Simulation summary

Compound	Space group	Case	Method	Result
NiCoCaGe$_{2}$	I-4m2	(100) surface plane, 4.0 Å thick film	PBEsol+DMFT	maximum long-time d-shell magnetic moment in the paramagnetic phase 0.597 μB; largest instantaneous d-shell magnetic moment 1.479 μB; ratio of the quasiparticle effective mass to the band mass 1.605
MoTaO$_{4}$	I4$_{1}$md	(100) surface plane, 3.4 Å thick film	DFT (r2SCAN)	workfunction 5.48 eV